Simulation summary

formula	space group	system	method	remark	result
orthorhombic Pd₂B	Pnnm	(010) surface, film thickness 12.7 Å	HSE06	doubtful: it includes the strain energy of another functional's geometry	surface energy 1.6 J/m²
BiAt	C2/m	Te substituting for Bi (5-fold site), 1 in 12	r2SCAN+rVV10	doubtful: it includes the strain energy of another functional's geometry	substitution energy 1.1 eV
monoclinic Cd₄SnSe₅	C2/m	Zn atom occupying a Cd lattice site (Zn_Cd) (site 1 of 2), sublattice concentration 1/12	r2SCAN	-	lattice constant a 7.020 Å; lattice constant b 4.050 Å; lattice constant c 16.68 Å; mean distance from the doped site to its 6 nearest neighbours 2.727 Å; change in volume per atom -1.218 %
Mg4IrRhSn2	P-6m2	Ni substituting for Rh, 1 in 4	r2SCAN	-	density of states within about 0.4 eV of the Fermi level 0.315 states/eV per atom